Simulation summary

formula	symmetry	system	functional	result
HfAgNiCu	Pmmm	-	PBEsol	lowest optical phonon frequency at Γ (imaginary shown as negative) -50.28 1/cm
ScHfAg4	P4/mmm	-	PET-MAD-S 1.6 (machine-learned potential)	lowest optical phonon frequency at Γ (imaginary shown as negative) 81.10 1/cm
Nb₂TiSi₂	P4/mbm	-	PBEsol	lowest optical phonon frequency at Γ (imaginary shown as negative) 137.4 1/cm; phonon-induced electrical resistivity parallel to the basal plane at room temperature 32.27 micro-ohm cm; phonon-limited electrical resistivity ρc at room temperature 20.97 micro-ohm cm; total EPC strength λ 0.164; conduction-electron mean free path at room temperature 12.19 nm
Ga2AlAsSb2	Imm2	on the lattice of Ga2AlPSb2	PBEsol	lowest optical phonon frequency at Γ (imaginary shown as negative) 52.29 1/cm